formula & symmetry & system & functional & remark & E_vac − E_VBM [eV] \\
\hline
LuBiO3 & Pnma & (100) surface, 6.1 Å film & r2SCAN & - & 5.6 \\
BaCdAsF & P4/nmm & (100) surface, 8.8 Å film & PBEsol & - & 3.6 \\
SrAu2SiSe4 & I222, no. 23 & (1 0 0) slab, d_slab = 16.4 Å & PBEsol & - & 4.9 \\
WMo2Se3Te3 & - & sheet & r²SCAN+rVV10 & doubtful & 5.1 \\
Zn2OSe & I-42d, no. 122 & (1 1 0) slab, d_slab = 5.4 Å & HSE06 & - & 6.4 \\
ordered Hg0.25Zn0.75S0.75Te0.25 & P3m1, no. 156 & (11-20) slab, d_slab = 8.0 Å & r2SCAN & - & 5.7 \\
ScSe2 & C2/m, no. 12 & (0 0 1) slab, d_slab = 10.4 Å & HSE06 & - & 5.7 \\
K2Na2HgAs2 & R-3m, no. 166 & (0001) slab, d_slab = 9.4 Å & TM & - & 2.1 \\
Sr2TeBr2 & P-3m1, no. 164 & (11-20) slab, d_slab = 4.7 Å & WC & - & 5.5 \\
CsAgTeCl6 & P312, no. 149 & (11-20) slab, d_slab = 6.9 Å & HISS & - & 7.8 \\
Y2BiSbO8 & Cmmm, no. 65 & (0 1 0) slab, d_slab = 10.8 Å & mTASK & - & 6.9 \\
B-Ta2O5 & C2/c, no. 15 & (1 1 0) slab, d_slab = 9.1 Å & HSEsol & - & 7.6 \\
Na3Ba3As2Bi & - & (10-10) film, about 7 Å thick (on the ordered crystal's own axes), with Sr for the outermost Ba & PBEsol & - & 2.7 \\
Cu2CrSe4 & P-42m, no. 111 & 2D sheet, layer count 2 & r²SCAN+rVV10 & - & 5.1 \\
CaMg2S3 & P-3m1, no. 164 & (10-10) slab, d_slab = 9.8 Å & LDA & - & 4.6 \\
YHBrI & - & 2D sheet & HSE06 & doubtful & 6.7 \\
CsO & Cmce, no. 64 & (1 1 0) slab, d_slab = 8.0 Å & r²SCAN+D4 & - & 2.0 \\
ordered Sn0.5Ge0.25Si0.25 & Pm, no. 6 & (0 1 0) slab, film thickness: 14.8 Å, termination: H & LDA & - & 4.4 \\
Ba2MgF6 & P-3m1, no. 164 & (10-10) slab, d_slab = 5.0 Å & vdW-DF2 & - & 5.9 \\
Rb2ZrBr6 & - & (111) film, about 12 Å thick (on the ordered crystal's own axes), with K for the outermost Rb & HISS & - & 7.7 \\
K4AgCl5 & I4, no. 79 & (1 1 0) slab, d_slab = 13.5 Å & r²SCAN+D3(BJ) & - & 4.7 \\
LaLuO3 & P63/mmc, no. 194 & (11-20) slab, d_slab = 5.7 Å & r2SCAN & - & 4.3 \\
MgPbSe2 & C2/m, no. 12 & (1 0 0) slab, d_slab = 16.2 Å & PBEsol & - & 4.3 \\
RbHgSbSe3 & P21/c, no. 14 & (0 0 1) slab, d_slab = 4.2 Å & HISS & - & 5.4 \\